Within DFT (r2SCAN), Al$_{3}$CrS$_{6}$ [R3, no. 146] is found to have a bulk modulus of 79 GPa.

Within r²SCAN+rVV10, LiInSb4 [F222] is found to have a bulk modulus of 27 GPa.

Within DFT (r2SCAN), Cu2BeSiS4 [I-4] is found to have a bulk modulus of 94 GPa.

MgPtS$_{3}$ [R$\bar{3}$, no. 148] was studied in r²SCAN+rVV10, where its bulk modulus equals 95 GPa.

Co$_{2}$LiSi [Fm$\bar{3}$m, no. 225] was studied in DFT (r2SCAN), where its bulk modulus equals 193 GPa.

Within DFT (r2SCAN), Ge$_{3}$Nb$_{2}$Zr$_{3}$ [P6$_{3}$/mcm, no. 193] is found to have a bulk modulus of 148 GPa.

Within DFT (r2SCAN), Be$_{2}$K$_{2}$O$_{9}$Si$_{3}$ [P2$_{1}$/c, no. 14] is found to have a bulk modulus of 79 GPa.

Within DFT-PBEsol, AgCdCu$_{4}$Se$_{4}$Sn$_{2}$Te$_{4}$ [P$\bar{4}$2m, no. 111] is found to have a bulk modulus of 58 GPa.

LaLuTi2O7 [P21] was studied in r²SCAN+U, where its bulk modulus equals 157 GPa.

AlGaRu [P4/nmm, no. 129] was studied in DFT (r2SCAN), where its bulk modulus equals 183 GPa.

Within DFT (r2SCAN), YOs2Ge2 [I4/mmm] is found to have a bulk modulus of 161 GPa.

MoO$_{6}$W [P2$_{1}$/c, no. 14] was studied in r²SCAN+U, where its bulk modulus equals 39 GPa.